Calculated properties

formula, system, functional, remark, O K-edge absorption onset shift relative to the same atom without the defect [eV], O K-edge XAS centroid shift vs. the same atom in the defect-free structure [eV]
amorphous InGaZnO4 (a-InGaZnO4), "O atom (of a hydroxyl; neighbours Ga at 1.93 Å (which has 4 O), Ga at 1.95 Å (5 O); H at 0.978 Å; 0.98 Å from the defect) at interstitial H (charge +1; as a hydroxyl; nearest metals Ga at 2.4 Å, Ga at 2.5 Å, Zn at 2.7 Å, Ga at 3.0 Å and Ga at 3.1 Å)", LAK with a full core hole on r2SCAN geometries, such values missed their lab check; a learned potential made the glass, 2.29, 0.81